hydroxylated α-Al2O3(0001), with 15.3 bridging OH per nm², reaction OH* + N2H4 → NHNH2* + H2O (surface group's replacement), 1.37 nm² surface cell by r²SCAN+rVV10 -> ZPVE correction to ΔE‡ referenced to the adsorbed reactants -0.16 eV, ZPE contribution to the barrier height measured from the separated reactants -0.12 eV, ΔE_ZPE for reactant adsorption before reaction 0.04 eV
hydroxylated α-cristobalite SiO2(101) (single silanols, 4.9 OH/nm²), reaction O-Si(SiCl3)Cl2* + iPrOH → O-Si(SiCl3)Cl(OiPr)* + HCl (co-reactant's ligand exchange; following O-H* + Si2Cl6 → O-Si(SiCl3)Cl2* + HCl; the grafted Si is bonded to one O of the surface; SiCl3 = trichlorosilyl), 1.63 nm² surface cell by r²SCAN+rVV10 -> ZPVE correction to ΔE‡ referenced to the adsorbed reactants -0.01 eV, ZPE contribution to the barrier height measured from the separated reactants 0.06 eV, ΔE_ZPE for reactant adsorption before reaction 0.07 eV, zero-point vibrational energy (ZPVE) correction to the energy of reaction, from separated reactants to separated products -0.08 eV
amorphous Si3N4 with NH2 and NH surface densities of 4.3 and 4.3 nm⁻², etch step (*N)3Si(OH) + H2O(g) → (*N)2Si(OH)2 + *NH (H2O breaking the Si-N back bond), reacting Si: initial d(Si-O) = 1.65 Å, d(Si-N) = 1.73, 1.78, 1.79 Å, 1.79 Å bond broken, 1.16 nm² supercell by r²SCAN+rVV10 (remark: one patch of a glass that a learned potential made; one site of one small amorphous model; the surface is metastable, as it has a lower form) -> barrier ZPE correction (referenced to the adsorbed initial state) -0.10 eV, zero-point vibrational energy (ZPVE) contribution to the transition state energy relative to isolated reactants 0.04 eV, ΔZPE_ads (before reaction) 0.14 eV
Ge(111), with one H on each top Ge atom, etch step (*Ge)Ge(OH)3 + HF(g) → *GeH + GeF(OH)3(g) (HF breaking the last Ge-Ge back bond; once the site has reacted with 2 H2O), 1.25 nm² cell by r²SCAN+rVV10 -> barrier ZPE correction (referenced to the adsorbed initial state) -0.14 eV, zero-point vibrational energy (ZPVE) contribution to the transition state energy relative to isolated reactants -0.05 eV, ΔZPE_ads (before reaction) 0.1 eV
(2×1)-reconstructed Si(100) carrying one Br on every dimer atom, etch step (*Si)2SiBr2 → the surface without it + SiBr2(g) (SiBr2 leaving; once the site has reacted with 1 Br2), surface unit cell of 1.18 nm² by r²SCAN+rVV10 (remark: includes the strain of a crowded layer; one ligand starts as a bridge to another atom; other bonds change too) -> ΔE_ZPE for the activation barrier -0.05 eV